According to PBEsol ΔSCF on r2SCAN+rVV10 geometries, a surface Ru atom (bonded to 6 Al and 4 Ru, and to W of the adsorbate; 0.4 Å below the adsorbate-free surface's top heavy atom) beside intact adsorbed WF6 on clean (110)-oriented RuAl surface (surface coverage 1.00 nm⁻²) (remark: its lab check passed, but had no case like this; partly dissociated, with a bond stretched by over 18%; at best metastable, as a reacted form is lower) has a XPS chemical shift of Ru 3d5/2 from the substrate component of 0.45 eV.